formula	symmetry	method	result
Ag2 In1	C2/c, no. 15	PET-OMat-S (machine-learned potential)	enthalpy of formation -0.05 eV atom⁻¹
PtO	P42/mmc	r2SCAN	arithmetic mean of the Voigt and Reuss shear moduli 43.27 GPa; E_Hill 121.5 GPa; elastic stiffness c11 280.6 GPa; elastic stiffness c12 132.3 GPa; elastic stiffness c13 189.3 GPa; elastic stiffness c33 363.8 GPa
As1 Ca1 Ru1	P6̄m2, no. 187	PBEsol	ρ0λ along c 24.55 10⁻¹⁶ Ω m²
ordered In₀.₂Ga₀.₄Al₀.₄Sb	I4̄m2, no. 119	PBEsol0	ΘD (elastic) 268.9 K